First-principles data

With r2SCAN+SOC, we obtain for the (010) face of triclinic S5 Sc5 Se1 (P-1, no. 2) (16.4 Å thick) an electron work function of 3.40 eV.

With HSE06 hybrid DFT, we obtain for the (11-20) face of rhombohedral Au3 Ba1 Si1 (R3m, no. 160) (13.5 Å thick) (remark: doubtful: the cells may differ in a second way, such as a distortion that only some of them made, so their differences needn't come from the stated change) an electron work function of 3.69 eV.

Calculations on a (110) surface slab of Au4 Mn1 Y1 (~8 Å thick, outermost Au replaced by Ag) with GGA-PBEsol yield an electron work function of 4.09 eV.

With HSE06 hybrid DFT, we obtain for a (010) surface slab of Co1 Ga2 Mg1 (~7 Å thick, indexed on the ordered crystal's axes, outermost Ga replaced by In) (remark: doubtful: this k-mesh is coarse for a metal) an electron work function of 4.22 eV.

Calculations on the (11-20) face of rhombohedral Ba1 Ga4 Ir2 Pd1 (R-3m, no. 166) (8.5 Å thick) with BEEF-vdW yield an electron work function of 4.02 eV.

Calculations on the (100) face of tetragonal Ge2 Mo1 Zr2 (P4/mbm, no. 127) (13.6 Å thick) with rev-vdW-DF2 yield an electron work function of 4.12 eV.

With r2SCAN+SOC, we obtain for the (100) face of tetragonal Al2 Ga2 Yb1 (I4/mmm, no. 139) (8.3 Å thick) an electron work function of 4.25 eV.

Calculations on the (010) surface of MoRuNi (P21/m) (6.3 Å film) with r2SCAN meta-GGA yield an electron work function of 4.85 eV.

Calculations on the (110) face of tetragonal Ga2 Mn1 Pd1 (P4/mmm, no. 123) (7.9 Å thick) with GGA-PBEsol yield an electron work function of 4.75 eV.

Calculations on a (10-10) surface slab of Co1 Ge1 Ni1 (~11 Å thick, indexed on the ordered crystal's axes, outermost Co replaced by Pt) with BEEF-vdW yield an electron work function of 5.26 eV.

Calculations on the (010) face of orthorhombic C1 Nb1 V2 (Cmcm, no. 63) (8.8 Å thick) with GGA-PBEsol yield an electron work function of 3.99 eV.

Calculations on the (111) face of cubic Al2 B1 Ir6 (Fm-3m, no. 225) (4.5 Å thick) with vdW-DF-cx yield an electron work function of 5.19 eV.

With GGA-PBEsol, we obtain for the (10-11) surface of Ta3C2 (R-3c) (4.5 Å film) an electron work function of 3.83 eV.

With r2SCAN meta-GGA, we obtain for the (100) surface of CePtSi (I41md) (4.1 Å film) an electron work function of 2.84 eV.

With GGA-PBEsol, we obtain for the (010) face of monoclinic Al1 Ba2 (C2/m, no. 12) (6.8 Å thick) an electron work function of 2.31 eV.

Calculations on the (111) face of cubic B1 Ca2 Rh6 (Fm-3m, no. 225) (18.7 Å thick) with DFT-LDA yield an electron work function of 4.27 eV.

Calculations on the (10-10) surface of Zr2MoB6 (P6/mmm) (9.3 Å film) with r2SCAN+SOC yield an electron work function of 4.12 eV.

With GGA-PBEsol, we obtain for the (010) face of orthorhombic Ge1 Ni1 Ti1 (Pnma, no. 62) (5.6 Å thick) an electron work function of 4.59 eV.

Calculations on the (11-20) face of trigonal Au1 Bi1 Sn1 (P3m1, no. 156) (6.3 Å thick) with r2SCAN meta-GGA yield an electron work function of 4.36 eV.

Calculations on the (001) face of tetragonal V1 W2 (I4/mmm, no. 139) (13.9 Å thick) with DFT-LDA yield an electron work function of 3.86 eV.

Calculations on the (001) face of monoclinic Au3 Ca2 Pd2 (C2/m, no. 12) (6.4 Å thick) with r2SCAN meta-GGA yield an electron work function of 4.44 eV.

With r2SCAN meta-GGA, we obtain for the (10-10) face of hexagonal Ga2 Ni3 Sc1 (P63/mmc, no. 194) (3.5 Å thick) an electron work function of 4.43 eV.

Calculations on the (110) surface of Ta3Ni2 (I4/mmm) (8.9 Å film) with OFR2 yield an electron work function of 4.58 eV.

Calculations on the (110) face of tetragonal Ba4 La1 Mg5 (P4/mmm, no. 123) (5.9 Å thick) with SOGGA yield an electron work function of 2.60 eV.

Calculations on the (010) face of monoclinic Ge4 Ti3 Zr2 (P21/c, no. 14) (3.4 Å thick) with GGA-PBEsol yield an electron work function of 3.62 eV.

With HISS+SOC, we obtain for the (010) face of orthorhombic Al1 Ni1 W1 (Cmmm, no. 65) (14.7 Å thick) an electron work function of 4.45 eV.

With HISS+SOC, we obtain for the (101) face of tetragonal Cu1 Ga2 Pd3 (P4/mmm, no. 123) (11.7 Å thick) an electron work function of 4.35 eV.

Calculations on the (110) surface of Mo5Pt4 (I4/mmm) (11.8 Å film) with r2SCAN+SOC yield an electron work function of 4.52 eV.

Calculations on the (11-20) face of hexagonal Al1 C1 Cr1 Ti1 (P-6m2, no. 187) (5.8 Å thick) with DFT-LDA yield an electron work function of 3.59 eV.

With vdW-DF2, we obtain for the (11-20) face of trigonal Al6 Ni1 Rh3 (P3m1, no. 156) (8.2 Å thick) an electron work function of 4.85 eV.

With HSE06 hybrid DFT, we obtain for the (101) surface of Au5Ag4Zn (P4/mmm) (11.4 Å film) an electron work function of 4.50 eV.

Calculations on the (001) face of orthorhombic Fe1 Sc6 Zn5 (Immm, no. 71) (13.7 Å thick) with r2SCAN meta-GGA yield an electron work function of 3.81 eV.